DFT-r2SCAN gives one extra Bi atom in 7% F fluorosilicate glass (SiOF) (q = 0 e, averaged over the simulation cells) (remark: the glass is a bond-switching model; charge or spin leaves the guest in some cells) a Bader charge of Bi (at the transition state of migration) of 0.19 e, a net spin moment (at the transition state of migration) of 3 μB, a distance from Bi to its nearest atom (at the transition state of migration) of 2.80 Å and a strain energy of the glass (at the transition state of migration) of 1.07 eV.

DFT-r2SCAN predicts that Bi on Au's site at the top of the slip by 1/6[11-2] on (111) in Au (Fm-3m) has a Bader charge of Bi (on the site nearest the fault plane) of 0.80 e, a distance from Bi to its nearest atom (on the site nearest the fault plane) of 2.946 Å, a Bader charge of Bi (far from the fault) of 0.81 e, a distance from Bi to its nearest atom (far from the fault) of 2.984 Å and a relaxation volume (far from the fault) of 11.4 Å³.

DFT-r2SCAN gives an extra Bi atom in organosilicate glass (SiCOH) with CH2 as a quarter of its bridges (charge +2, mean over cells' lowest sites) (remark: the glass is a bond-switching model) a Bader charge of Bi of 1.45 e and a net spin moment of 1 μB.

DFT-r2SCAN predicts that a Bi-for-Sn substitution (Bi<sub>Sn</sub>) in tetragonal rutile stannic oxide (charge -1, atom: Bi with 6 O at 2.22 to 2.27 Å, part of the defect) has a Bader charge of Bi (ground state) of 2.08 e.

r2SCAN (VASP) gives Bi on As's site at the intrinsic stacking fault on (111) in GaAs (F-43m) (charge 0) a Bader charge of Bi (on the site nearest the fault plane) of -0.3 e, a shortest Bi-Ga distance (on the site nearest the fault plane) of 2.643 Å, a displacement of Bi off its site (on the site nearest the fault plane) of 0.02 Å, a Bader charge of Bi (far from the fault) of -0.3 e, a shortest Bi-Ga distance (far from the fault) of 2.638 Å and a displacement of Bi off its site (far from the fault) of 0.00 Å.

r2SCAN (VASP) gives bismuth at a substitutional germanium site at the extrinsic stacking fault on the (111) plane in cubic germanium (Ge) (Fd-3m) (defect charge 0, associated charge carrier included, high-doping limit) a Bader charge of Bi (on the site nearest the fault plane) of 0.1 e, a shortest Bi-Ge distance (on the site nearest the fault plane) of 2.691 Å, a displacement of Bi off its site (on the site nearest the fault plane) of 0.00 Å, a Bader charge of Bi (far from the fault) of 0.1 e, a shortest Bi-Ge distance (far from the fault) of 2.699 Å and a displacement of Bi off its site (far from the fault) of 0.00 Å.

DFT-r2SCAN gives a Bi-for-Ga substitution (Bi<sub>Ga</sub>) in monoclinic gallia (charge 0, on the Ga site with 6 O at 1.94 to 2.07 Å, atom: Bi with 6 O at 2.22 to 2.37 Å, part of the defect) a Bader charge of Bi (ground state) of 1.98 e.

DFT-r2SCAN gives Bi on N's site at the inversion domain boundary of the type IDB* on (10-10) in GaN (P63mc) (charge 0) a Bader charge of Bi (on the site nearest the fault plane) of -0.79 e, a distance from Bi to its nearest atom (on the site nearest the fault plane) of 2.395 Å, a Bader charge of Bi (far from the fault) of -0.74 e, a distance from Bi to its nearest atom (far from the fault) of 2.407 Å and a relaxation volume (far from the fault) of 26.7 Å³.

r2SCAN+rVV10 gives Bi adatom on a free-standing 1T-PtSe<sub>2</sub> monolayer containing a single top-layer Se vacancy (relaxed adsorption geometry, approach from above) a Bader charge of Bi of 0.74 e, a Hirshfeld moment of Bi of 0.14 μB, a net spin moment of 1 μB and a shortest Bi-Pt distance of 2.69 Å.

r2SCAN+rVV10 gives Bi adatom on a free-standing 1T-TiS<sub>2</sub> monolayer containing a single top-layer S vacancy (initial adsorption site, atom arriving from below) a Bader charge of Bi of 0.76 e, a Hirshfeld moment of Bi of 0.06 μB, a net spin moment of 2.99 μB, a shortest Bi-S distance of 2.54 Å and a shortest Bi-Ti distance of 3.10 Å.

DFT-r2SCAN predicts that Bi substituting for Pt at the unstable stacking fault for 1/6[11-2] slip on (111) in cubic platinum (Pt) (Fm-3m) has a Bader charge of Bi (on the site nearest the fault plane) of 1.05 e, a distance from Bi to its nearest atom (on the site nearest the fault plane) of 2.83 Å, a Bader charge of Bi (far from the fault) of 1.07 e, a distance from Bi to its nearest atom (far from the fault) of 2.828 Å and a relaxation volume (far from the fault) of 8.3 Å³.

DFT-r2SCAN gives bismuth interstitial in amorphous Ti<sub>42</sub>C<sub>17</sub>N<sub>41</sub> (seeded in the largest open-volume sites and relaxed, site-averaged) (remark: a learned potential made the glass) a Bader charge of Bi (at the easiest hop's saddle) of 0.39 e, a Bader volume of Bi (at the easiest hop's saddle) of 27.1 Å³, a magnetic moment of Bi (at the easiest hop's saddle) of 0.0 μB and a distance from Bi to its nearest atom (at the easiest hop's saddle) of 2.36 Å.

DFT-r2SCAN gives cleavage through a sheet of Bi on Si sites in the (111) plane of Si (Fd-3m) (1.95 Bi per nm² or 1 per 4 primitive cells of the plane, neutral cell, cut between atomic planes 2.36 Å apart, with Bi on the relaxed surface after cleaving) a Bader charge of Bi of 0.06 e, a shortest Bi-Si distance of 2.663 Å, a height of Bi above the outermost host atom of 0.31 Å and a magnetic moment of Bi of 0.01 μB.

r2SCAN+rVV10 predicts that Bi adatom on free-standing 1L 1H-MoS<sub>2</sub> with a MoS6 nanopore (one Mo and all six S bonded to it absent) (at its adsorption site) has a Bader charge of Bi of -0.34 e, a Hirshfeld moment of Bi of 0.03 μB, a net spin moment of 1 μB and a shortest Bi-Mo distance of 2.99 Å.

r2SCAN+rVV10 predicts that Bi adatom on free-standing 1H-WSe<sub>2</sub> monolayer with a W monovacancy (initial adsorption site, atom arriving from below) has a Bader charge of Bi of 0.87 e, a Hirshfeld moment of Bi of 0.07 μB, a net spin moment of 3 μB and a shortest Bi-Se distance of 2.62 Å.

DFT-r2SCAN gives substitutional Bi on the Ta site in amorphous Ta<sub>36</sub>Si<sub>14</sub>N<sub>50</sub> (site-averaged) (remark: a learned potential made the glass) a Bader charge of Bi of 0.70 e, a Bader volume of Bi of 19.3 Å³, a magnetic moment of Bi of 0.0 μB and a distance from Bi to its nearest atom of 2.39 Å.

DFT-r2SCAN predicts that an extra Bi atom in amorphous Si3N4 (charge 0, mean over cells' lowest sites) (remark: a learned potential made the glass; the guest binds to a flaw of the glass in some cells; charge or spin leaves the guest in some cells) has a Bader charge of Bi of 0.88 e and a net spin moment of 1 μB.

DFT-r2SCAN gives Bi solute atom at an N lattice site near the I1 SF on (0001) of hexagonal indium(III) nitride (InN) (P6<sub>3</sub>mc) (defect charge of 0) a Bader charge of Bi (on the site nearest the fault plane) of -0.72 e, a distance from Bi to its nearest atom (on the site nearest the fault plane) of 2.668 Å, a Bader charge of Bi (far from the fault) of -0.74 e, a distance from Bi to its nearest atom (far from the fault) of 2.666 Å and a relaxation volume (far from the fault) of 28.1 Å³.

r2SCAN+rVV10 predicts that single Bi atom on freestanding GaSe monolayer with one Se vacancy in the top Se layer (relaxed adsorption geometry, approach from above) has a Bader charge of Bi of -0.03 e, a Hirshfeld moment of Bi of 0.43 μB, a net spin moment of 1 μB and a shortest Bi-Ga distance of 2.69 Å.

DFT-r2SCAN predicts that Bi on In's site in bixbyite In2O3 (Ia-3) (charge 0, on the In site with 6 O at 2.13 to 2.23 Å, atom: Bi with 6 O at 2.25 to 2.36 Å, part of the defect) has a Bader charge of Bi (ground state) of 1.96 e.

r2SCAN+rVV10 gives a lone bismuth (Bi) atom on free-standing monolayer h-BN with a six-atom vacancy (one ring) singly H-terminated at each of 6 rim atoms (at its adsorption site) a Bader charge of Bi of 0.05 e, a Hirshfeld moment of Bi of 2.76 μB, a net spin moment of 3 μB, a shortest Bi-H distance of 3.48 Å, a shortest Bi-N distance of 4.12 Å and a shortest Bi-B distance of 4.13 Å.

DFT-r2SCAN predicts that Bi on Al's site in alpha-Al2O3 (R-3c) (charge -2, atom: Bi with 6 O at 2.15 to 2.77 Å, part of the defect) has a Bader charge of Bi (ground state) of 0.74 e.

DFT-r2SCAN predicts that an interstitial Bi atom in organosilicate glass (SiCOH) with a single methyl group per Si (q = +1, average of the lowest-energy sites of the cells) (remark: the glass is a bond-switching model) has a Bader charge of Bi of 1.35 e and a net spin moment of 0 μB.

r2SCAN (VASP) predicts that Bi on C's site at the intrinsic stacking fault on (111) in C (Fd-3m) (charge +1) has a Bader charge of Bi (on the site nearest the fault plane) of 1.6 e, a shortest Bi-C distance (on the site nearest the fault plane) of 1.927 Å, a displacement of Bi off its site (on the site nearest the fault plane) of 0.04 Å, a Bader charge of Bi (far from the fault) of 1.6 e, a shortest Bi-C distance (far from the fault) of 1.921 Å and a displacement of Bi off its site (far from the fault) of 0.01 Å.

r2SCAN+rVV10 predicts that one Bi atom on freestanding single-layer graphene hosting a DV(555-777) defect (at its adsorption site) has a Bader charge of Bi of 0.43 e and a shortest Bi-C distance of 2.41 Å.

r2SCAN (VASP) predicts that Bi_P at the ISF on the (111) plane in cubic aluminium phosphide (AlP) (F-43m) (defect charge of 0) has a Bader charge of Bi (on the site nearest the fault plane) of -1.8 e, a shortest Bi-Al distance (on the site nearest the fault plane) of 2.621 Å, a displacement of Bi off its site (on the site nearest the fault plane) of 0.01 Å, a Bader charge of Bi (far from the fault) of -1.8 e, a shortest Bi-Al distance (far from the fault) of 2.615 Å and a displacement of Bi off its site (far from the fault) of 0.00 Å.